First-principles data

B3LaO10Sr4 (Cm)
functional: r²SCAN
total (electronic + ionic) dielectric constant: 10.4

CuF2N2 (C2/m)
functional: r²SCAN+rVV10 and HSE06
total (electronic + ionic) dielectric constant: 3.4

O2Sb2Sr2Te3 (C2/m)
functional: r²SCAN and r²SCAN+rVV10
total (electronic + ionic) dielectric constant: 79.0

calcium hydrogen difluoride (Fddd)
functional: r²SCAN
total (electronic + ionic) dielectric constant: 10.0

Rb2Al2Sb2O7 (P-3m1)
functional: r²SCAN
total (electronic + ionic) dielectric constant: 6.6

BaCo(CO3)F2 (P63)
functional: r²SCAN+U and HSE06
total (electronic + ionic) dielectric constant: 9.9

BaCl2Hg2O2 (P4/mbm)
functional: r²SCAN
total (electronic + ionic) dielectric constant: 12.1

C4LaN8RbSi (I-4)
functional: r²SCAN
total (electronic + ionic) dielectric constant: 10.1